| compound | symmetry | case | functional | substitution energy [eV] |
|---|---|---|---|---|
| AgH3NBr | P21/m | Hg substituting for Ag, 1 in 8 | PET-OMat-S+D3(BJ) (machine-learned potential) | 0.54 |